With DFT-PBEsol, we obtain for Bi3Cu4SbS8 (Pm) a mean Bi–neighbor distance (3 nearest neighbors) of 2.639 Å and a mean Sb–neighbor distance (3 nearest neighbors) of 2.570 Å.

With DFT-PBE, we obtain for TiCoLi2O4 (C2/m) a ΔE_f of -2.10 eV atom⁻¹.

With DFT-PBE, we obtain for NbTiB2(010) surface (Amm2) (d_slab = 6.6 Å) an electron work function of 3.90 eV.

In experiments on WS2 (R3m), the optical gap is 2.07 eV (3R). Calculations on 3R-WS2 with DFT-PBE yield a calculated maximum gap around the Fermi energy of 1.063 eV and a calculated highest occupied to lowest unoccupied eigenvalue gap of 1.063 eV.

With DFT-r2SCAN, we obtain for RuO2 (P42/mnm) a mean density of states in a window of roughly ±0.2 eV centred on E_F of 0.478 states/eV per atom.

In experiments on SnS2 (P-3m1), the electron affinity is 4.16 eV (single crystal, 300 K, slight surface contamination, possible band bending, XPS and IPES). Calculations on an isolated sheet of 4H-SnS2 (1L) with PBEsol+D3(BJ) yield an electron affinity χ of 5.16 eV.

With optB88-vdW, we obtain for an isolated sheet of ScBiSe2Te (R3m) (1L) a ΔE_f of -0.85 eV atom⁻¹.

Calculations on Sb2SSeI2 (Pmn21) with PBE+D3(BJ) yield a cell length a of 4.082 Å, a lattice parameter b of 8.547 Å and a c-axis length of 10.25 Å.